With transition-state theory on r2SCAN+rVV10 (no better than guessing on published processes), we obtain for the initial uptake of MoCl5 with no inhibitor on bare Mo(110) compared with amorphous HfO2 with 6.7 F per nm² (precursor at 10 Pa) (remark: this method missed its lab check on sticking probabilities; first steps on ideal surfaces, not a film's selectivity; one patch of a glass that a learned potential made; the limits are for a further step that takes 1 s or no time; the slab has a lower form; this approach missed its lab check on selectivity; uptake on Mo(110) may be too high; uptake on fluorinated HfO2 may be too low) a lower bound on log10 of the Mo(110)-to-fluorinated-HfO2 uptake rate ratio (400 °C) of 0.0, a lower bound on log10 of the Mo(110)-to-fluorinated-HfO2 uptake rate ratio (550 °C) of 0.0, an upper limit of log10[r(Mo(110))/r(F-terminated HfO2)] at 400 °C of 1.9 and an upper limit of log10[r(Mo(110))/r(F-terminated HfO2)] at 550 °C of 4.6.